Calculated properties

## ZnSe/MgS0.875Te0.125 on GaAs(001)
HSE06 + SOC results
electron barrier from the first layer into the second: 0.499 eV
hole barrier from the first layer into the second: 0.584 eV
theoretical first layer's gap: 2.318 eV
theoretical second layer's gap: 3.401 eV

## InₓGa₁₋ₓP (x = 0.0625)/InₓAl₁₋ₓP (x = 0.1875) heterostructure grown on In₀.₀₆₂₅Ga₀.₉₃₇₅P(001)
HSE06 + SOC results
electron barrier from the first layer into the second: -0.501 eV
hole barrier from the first layer into the second: 0.413 eV
theoretical first layer's gap: 2.208 eV
theoretical second layer's gap: 2.120 eV